Computed values

BeTh₃Si₃H₂ (P6̄2m)
functional: r²SCAN
ρ: 7.48 g cm⁻³
ΔE vs. competing phases: 152 meV per atom
cohesion energy: 5.02 eV atom⁻¹
electronic density of states at the Fermi level N(E_F): 0.51 per eV per atom

In₂HgSe₄ (I4̄)
functional: r²SCAN+rVV10
ρ: 6.20 g cm⁻³
ΔE vs. competing phases: -22 meV per atom
cohesion energy: 2.98 eV atom⁻¹
observed: density 6.3 g/cm³ (defect chalcopyrite)

BaCsSb (Pnma)
functional: r²SCAN+rVV10
ρ: 4.59 g cm⁻³
ΔE vs. competing phases: -42 meV per atom
cohesion energy: 2.95 eV atom⁻¹

Sn₂Rh (I4/mcm)
functional: r²SCAN
ρ: 9.54 g cm⁻³
ΔE vs. competing phases: 53 meV per atom
electronic density of states at the Fermi level N(E_F): 0.40 per eV per atom
observed: Sn2Rh (CoGe2 type): density 9.39 g/cm³ (low-temperature form)

CsBrO3 (R3m)
functional: r²SCAN+rVV10
ρ: 4.51 g cm⁻³
ΔE vs. competing phases: 108 meV per atom
cohesion energy: 2.92 eV atom⁻¹

LiSbO₃ (R3c)
functional: r²SCAN
ρ: 5.74 g cm⁻³
ΔE vs. competing phases: 20 meV per atom
cohesion energy: 4.36 eV atom⁻¹

LiBePdBr5 (C2/m)
functional: r²SCAN+rVV10
ρ: 4.41 g cm⁻³
ΔE vs. competing phases: 33 meV per atom
cohesion energy: 3.15 eV atom⁻¹

ScYK₂O₄ (P2/c)
functional: r²SCAN
ρ: 3.86 g cm⁻³
ΔE vs. competing phases: 16 meV per atom
cohesion energy: 5.66 eV atom⁻¹